crystal	space group	case	functional	formation enthalpy [eV/atom]	experiment
LiTa6C6F2	#115	-	r2SCAN	-1.20	-
Y2O2(O2)	#157	-	r2SCAN	-3.19	-
Ti3In	#139	without spin polarization	r2SCAN	-0.18	-
Zn2GaTaN4	#31	-	r2SCAN	-0.68	-
K4InBr4Cl	I4/m	-	r²SCAN+rVV10	-1.77	-
Cr3Si	#223	-	r2SCAN	-0.16	formation enthalpy -30 kcal/mol (298 K)
Cu2Mg3S4	#137	-	r2SCAN	-1.12	-
Nb6AuIn	#123	-	r2SCAN	-0.06	-